Simulation summary

According to rev-vdW-DF2//r2SCAN+rVV10, the reaction 1/2 F2(g) → F(surface) on clean GaN(10-10) surface after uptake of 12.2 F atoms/nm² (cell area 0.99 nm²) (remark: not checked against measurements; a rebuilt layer, which a real surface needn't reach) has an average reaction energy from zero to this coverage of -3.11 eV and an avg. reaction energy, initial coverage 6.1 nm⁻², final coverage as stated of -3.09 eV.
According to r2SCAN+rVV10, the reaction 1/2 I2(g) → I(surface) on bare Cu(111) following iodine adsorption, 6.1 × 10¹⁴ cm⁻² I added (cell area 0.66 nm²) (remark: this method missed its lab check) has an average reaction energy from zero to this coverage of -2.07 eV and an avg. reaction energy, initial coverage 4.6 nm⁻², final coverage as stated of -2.06 eV.
At the rev-vdW-DF2//r2SCAN+rVV10 level, the reaction Cl(g) → Cl(surface) on clean RuAl(110) surface after uptake of 16.0 Cl atoms/nm² (cell area 1.00 nm²) (remark: r2SCAN+rVV10 missed its lab check; a rebuilt layer, which a real surface needn't reach; r2SCAN+rVV10's magnetism here may be an artefact) shows an average reaction energy from zero to this coverage of -3.14 eV.
According to rev-vdW-DF2//r2SCAN+rVV10, the reaction Br(g) → Br(surface) on initially bare Si0.5Ge0.5(100), with buckled dimers (p(2×2)), after adsorbing 3.3 Br per nm² (cell area 1.23 nm²) (remark: r2SCAN+rVV10 missed its lab check on metals; one random arrangement of the alloy) has an average reaction energy from zero to this coverage of -3.28 eV.
According to rev-vdW-DF2//r2SCAN+rVV10, the reaction Cl(g) → Cl(surface) on initially bare β-Si<sub>3</sub>N<sub>4</sub>(10-10) surface at an adsorbed Cl coverage of 6.0 nm⁻² (cell area 1.32 nm²) (remark: not checked against measurements; a rebuilt layer, which a real surface needn't reach) has an average reaction energy from zero to this coverage of -3.55 eV.
According to rev-vdW-DF2//r2SCAN+rVV10, the reaction H2O(g) → O(surface) + H2(g) on initially bare Al(110), after adsorbing 26.7 O per nm² (0.90 nm² cell) (remark: r2SCAN+rVV10 missed its lab check; a rebuilt layer, which a real surface needn't reach) has an average reaction energy from zero to this coverage of -2.55 eV.
According to RPBE//r2SCAN+rVV10, the reaction OH(surface) + 1/2 Br2(g) → Br(surface) + 1/2 O2(g) + 1/2 H2(g) on hydroxylated wurtzite ZnO(0001) with 5.6 bridging OH per nm², after replacing 0.9 OH per nm² by Br (cell area 1.08 nm²) (remark: not checked against measurements; a rebuilt layer, which a real surface needn't reach; the polar slab has an unscreened field) has an average reaction energy from zero to this coverage of 0.55 eV.
According to r2SCAN+rVV10, the reaction O(surface) + F2(g) → 2 F(surface) + 1/2 O2(g) on initially bare α-MoO3(010), after replacing 7.0 O per nm² by 2 F each (1.29 nm² cell) (remark: not checked against measurements; a rebuilt layer, which a real surface needn't reach; the slab may be too thin) has an average reaction energy from zero to this coverage of -3.61 eV.